DFT results

r2SCAN predicts that intermetallic Cu2TiSn (#194) has a Cu 3d orbital occupancy per atom of 9.7, a barycentre of the filled part of the Cu 3d band referenced to the Fermi energy of -4.12 eV, a Ti 3d orbital occupancy per atom of 3.0, a barycentre of the filled part of the Ti 3d band referenced to the Fermi energy of -2.13 eV, a Sn 5s orbital occupancy per atom of 1.4 and a barycentre of the filled part of the Sn 5s band referenced to the Fermi energy of -8.78 eV.

r2SCAN gives calcium lanthanum cobalt phosphide (CaLaCo4P4) (#123) a cell volume per atom of 15 Å³/atom.

r2SCAN+U gives orthorhombic nickel orthoarsenate a K/G of 1.98, a longitudinal sound velocity of 6.77 km s⁻¹, a shear sound velocity of 3.72 km s⁻¹, a Debye velocity of 4.15 km s⁻¹, a Debye temperature θD of 564 K and an amorphous limit of the lattice thermal conductivity of 1.6 W/m·K.

r2SCAN predicts that Ti3Ru2Zn (P4/mmm) has a cell volume per atom of 15 Å³/atom.

r2SCAN+rVV10 gives Ba4Ga4SnSe12 (P-421c) an average Bader volume of Ba of 27.4 Å^3, an average Bader volume of Ga of 14.0 Å^3, an average Bader volume of Sn of 20.7 Å^3 and an average Bader volume of Se of 34.9 Å^3.

r2SCAN predicts that intermetallic CuAg6 (#12) has an average Bader volume of Cu of 13.2 Å^3 and an average Bader volume of Ag of 17.0 Å^3.

r2SCAN shifted to the HSE06 gap predicts that strontium palladium iridium oxide (Sr4PdIr2O9) (#1) has a static refractive index n(0) of 2.37, an ε∞ of 5.61, a real part of the complex refractive index at 589 nm of 2.54, a Δn (long-wavelength limit) of 0.576, a refractive-index anisotropy at 589 nm of 0.987 and a direct absorption edge (α = 1 μm⁻¹) of 1.67 eV.

r2SCAN+U predicts that cesium magnesium plutonium bromide (Cs3Mg2PuBr9) (#164) has an average Bader volume of Cs of 40.1 Å^3, an average Bader volume of Mg of 6.1 Å^3, an average Bader volume of Pu of 24.1 Å^3 and an average Bader volume of Br of 40.0 Å^3.

r2SCAN+U+rVV10 gives thallium silver cobalt bromide (TlAgCoBr4) (#82) a total magnetic moment per atom of 0.4 μB/atom.

r2SCAN predicts that intermetallic ScMg4Zr2 (#139) has a Sc magnetic moment of 0.28 μB and a Zr magnetic moment of 0.07 μB.

HSE06 gives intermetallic BaSn2 (#227) a calculated band gap Eg of 0.0 eV.

r2SCAN gives Ag2(HF)2(HF2)F2 (#15) a principal component of the electric field gradient at the silver site of -8.03 ×10²¹ V/m² and an EFG asymmetry parameter η at the Ag site of 0.66.

r2SCAN predicts that AgCuHgSnS4 (#82) has a DOS at the Fermi level of 0.003 per eV per atom.

r2SCAN predicts that Mg3Hf2 (R-3m) has a modulus of rigidity (G) of 26.6 GPa, a modulus of elasticity of 69.7 GPa, a Poisson's coefficient ν of 0.31, a volumetric mass density of 6.30 g/cc, a bulk modulus of 61.2 GPa and an elastic anisotropy (universal index) of 8.5.

r2SCAN predicts that intermetallic La2Ag3Zn (#8) has a calculated band gap Eg of 0.0 eV.

r2SCAN+rVV10 predicts that magnesium tin telluride (Mg3SnTe4) (#121) has an ab-plane effective electron mass of 0.41 m0 and a me* along c of 1.3 m0.

r2SCAN gives FrBrF2 (R-3m) a ΔHf of -1.8 eV atom⁻¹.

r2SCAN+U gives Tl2FeSbO6 (#1) a D(EF) with spin-orbit interaction of 0.19 per eV per atom.

r2SCAN gives Hg3O2(SO4) (P31) a principal component of the electric field gradient at the sulfur site of -0.73 ×10²¹ V/m², an EFG asymmetry parameter η at the S site of 0.37, a magnitude of CQ(S) of 1.22 MHz and a maximum sulfur nuclear quadrupole resonance (NQR) frequency of 0.625 MHz.

r2SCAN shifted to the HSE06 gap gives InRhTeO6 (#163) a refractive index at 589 nm (E ⊥ c) of 2.35 and a nc(589 nm) of 2.11.

r2SCAN predicts that intermetallic Ca2NiCuGa (#44) has an average Bader volume of Ca of 14.8 Å^3, an average Bader volume of Ni of 22.4 Å^3, an average Bader volume of Cu of 22.0 Å^3 and an average Bader volume of Ga of 25.4 Å^3.

r2SCAN predicts that Hf2Rh5GaB2 (P4/mbm) has a calculated band gap Eg of 0.0 eV.

r2SCAN predicts that titanium tin carbide (Ti4SnC2) (#166) has an average Bader volume of Ti of 11.6 Å^3, an average Bader volume of Sn of 25.8 Å^3 and an average Bader volume of C of 13.7 Å^3.

r2SCAN+rVV10 shifted to the HSE06 gap predicts that Ba4As2ICl (#10) has a refractive index along the b axis at 589 nm of 2.73, a n(589 nm, E ⊥ ab) of 2.72 and a refractive index along the a axis at 589 nm of 2.74.